Computed values

Crystal & Symmetry & Case & Theory & Result \\
\hline
zinc-blende GaAs & F-43m & Hf on Ga's site, in its lowest form at each charge & DFT-HSE06 & change in formation energy at a hydrostatic volume change of -1.5% (charge +1, Fermi level at the valence band top) 93 meV; change in formation energy at a hydrostatic volume change of +1.5% (charge +1, Fermi level at the valence band top) -88 meV; change in formation energy at -2% biaxial strain in the (001) plane in the most favourable orientation (charge +1, Fermi level at the valence band top) 210 meV; change in formation energy at +2% biaxial strain in the (001) plane in the most favourable orientation (charge +1, Fermi level at the valence band top) -7 meV; change in formation energy at -1% strain under uniaxial stress along [110] in the most favourable orientation (charge +1, Fermi level at the valence band top) 91 meV; change in formation energy at +1% strain under uniaxial stress along [110] in the most favourable orientation (charge +1, Fermi level at the valence band top) -2 meV \\
protonolysis reaction SiBr$_{2}$(OH)$_{2}$(g) + H$_{2}$O(g) → SiBr(OH)$_{3}$(g) + HBr(g) & - & - & ωB97X-D3(BJ) & reaction entropy at 298 K and 1 bar -8.5 J/(mol K); zero-point contribution to the reaction enthalpy -5.3 kJ/mol \\